Simulation summary

Co3SmB2 (space group P6/mmm, no. 191), -3.6% strain along the [0001] axis, no transverse cell relaxation by GGA-PBEsol -> net magnetization 0.81 μB/atom; vs expt.: unstrained Co3SmB2 (P6/mmm): saturation moment per atom = 0.02 μB
GaCoF6 (space group R-3), -1.5% uniaxial strain along [0001] by v2-sregTM -> net magnetization 0.50 μB/atom
In4AgCuAu2Te8 (space group Amm2, no. 38), under biaxial strain of +1% in the (001) plane by GGA-PBEsol -> strain-induced change in total energy 0.773 meV atom⁻¹, average in-plane stress (tensile positive) 0.411 GPa
KCsH2I4 (space group I422, no. 97) by GGA-PBEsol -> bulk modulus K 10 GPa
WPo3Se8 (space group R-3m) by PET-MAD-S 1.6 (machine-learned potential) (remark: doubtful: it includes the strain energy of another functional's geometry) -> ΔEf -0.13 eV/atom
Pb2HfBaO6 (space group F-43m, no. 216) by r2SCAN+rVV10 -> effective mass of electrons 0.37 m₀
TiSeO (space group P3_1, no. 144), using the GeSeO cell parameters by r²SCAN -> average nearest-neighbor distance 1.995 angstrom, Ti-site bond length averaged over the 2 nearest neighbours 1.806 angstrom
FeCr3Mo2 (space group R-3m, no. 166), using the Nb2Cr3Fe cell parameters by GGA-PBEsol -> average nearest-neighbor distance 2.527 angstrom, Mo-site bond length averaged over the 16 nearest neighbours 2.858 angstrom
Ga2NSb (space group P3m1), at 15 GPa by GGA-PBEsol -> volume 15.6 A^3/atom
InBi2O4F (space group C2/m, no. 12) by GLLB-SC -> calculated minimum direct band gap 4.068 eV
SrO4 (space group C2/c, no. 15) by LAK (remark: doubtful: the average over energy may be far from the value at the Fermi level itself, and can even change the other way) -> near-Fermi-level density of states (DOS, window half-width ≈ 0.2 eV) 1.007 states/eV per atom
GaIrRuCr (space group R3m, no. 160), -1% uniaxial deformation along [1-100] by HSEsol -> net magnetization 0.00 μB/atom
PtCr3N (space group P-4m2, no. 115) by PBEsol+DMFT -> largest long-lived d-shell local moment in the paramagnetic state 0.870 μ_B, maximum instantaneous local moment of a d shell 2.234 μ_B, quasiparticle mass enhancement 1/Z 1.831
InAlGa4N6 (space group R3, no. 146) by PET-OMat-S+D3(BJ) (machine-learned potential) -> volume 11.9 A^3/atom
NbLaCa2O6 (space group P2_1/c, no. 14) by r²SCAN -> crystallographic density Dx 4.847 g/cc, average nearest-neighbor distance 2.099 angstrom, lattice parameter a 5.654 angstrom, length of lattice vector b 5.999 angstrom, lattice constant c 9.957 angstrom, lattice parameter β (conventional cell) 124.1 °
Ba2OTe (space group P4/nmm, no. 129) by GGA-PBEsol -> direction-averaged hole mass mh (harmonic mean) 0.669 m₀, median optical transition energy 5.130 eV